the lutetium scandium iridium silicide Lu₅Sc₅Ir₈Si₂₀ [Amm2] was studied in r²SCAN, where its atomic volume equals 16.8 Å^3/atom.

the thallium aluminum tungsten oxide TlAlW₂O₈ [P3̄m1] was studied in r²SCAN, where its atomic volume equals 16.6 Å^3/atom.

Within revTPSS, the barium nickel palladium germanide BaNiPdGe₂ [I4̄m2] is found to have an atomic volume of 20.6 Å^3/atom.

Within r²SCAN, TaSiSb [P4/nmm] is found to have an atomic volume of 18.2 Å^3/atom.

Sc₂₄GeTe₁₂S₂₃ [Pmm2] was studied in HSEsol, where its atomic volume equals 24.4 Å^3/atom.

Within r²SCAN, the lutetium hafnium tungsten carbide Lu₆Hf₂WC₈ [P3̄1m] is found to have an atomic volume of 14.3 Å^3/atom.

Hf₂ON₂ [Pnma] was studied in r²SCAN, where its atomic volume equals 11.0 Å^3/atom.

the lithium scandium titanium nitride LiSc₂Ti₂N₅ [P4₁] was studied in HSE06, where its atomic volume equals 10.2 Å^3/atom.

the hafnium telluride Hf₂Te₁₁ [C2/m] was studied in r2SCAN+D4, where its atomic volume equals 34.5 Å^3/atom.

Within r²SCAN, the niobium nitride Nb₇N₉ [P3₁21] is found to have an atomic volume of 11.4 Å^3/atom.

Within r2SCANh, the copper palladium vanadium oxide CuPdVO₆ [P4̄2₁m] is found to have an atomic volume of 9.8 Å^3/atom.

the zirconium bismuth nitride Zr₃Bi₂N₂ [P3̄m1] was studied in r²SCAN, where its atomic volume equals 19.2 Å^3/atom.